{"formula": "restructured surface of fluorine-containing amorphous SiO2 following exchange of 4.1 oxygen atoms per nm² for 2 F apiece", "case": "removal of one surface atom as SiF4(g), surface unit cell of 1.45 nm²", "xc": "RPBE//r2SCAN+rVV10", "remark": "not checked against measurements; a rebuilt layer, which a real surface needn't reach; an upper bound; one patch of a glass that a learned potential made", "energy of removal at the most favourable site found, using surface ligands where any are needed [eV]": 0.38}
{"formula": "the gas-phase ion-pair formation e⁻ + Si(NH2)(NMe2)3 → Si(NMe2)3⁺ + NH2⁻ + e⁻", "xc": "r2SCAN-D4//ωB97X-D3(BJ)", "remark": "not checked against measurements", "thermochemical onset at 0 K [eV]": 8.88}